Computed values

[HSE] AuAgAs2O4 in Pm: mean electron effective mass = 0.68 m_e